Calculated properties

1. fluorinated (111) surface of cubic bixbyite In₂O₃ with 3.4 bridging F atoms per nm², reacted HCOOH (split into CHO2 (on In) and H (on O)), areal coverage of 0.56 per square nanometer: r2SCAN on r2SCAN+rVV10 geometries (remark: other products may be lower) vacuum level (VL) shift due to the adsorbate, referenced to the adsorbate-free surface -0.21 eV